First-principles data

KVCl6 (R-3), (3-1-21) surface | r2SCAN+rVV10 | surface energy: 0.20 J/m²
Li2CrW2O8 (P-1) | r2SCAN+U | energy of formation: -2.29 eV per atom
RuTiYO₆ (C2/m) | DFT (r2SCAN) | density: 5.07 g/cm³ | energy above competing phases: 21 meV/atom | cohesive energy: 6.22 eV/atom
AlGaY (P6₃/mmc) | DFT (r2SCAN) | net moment: 0.00 μB per atom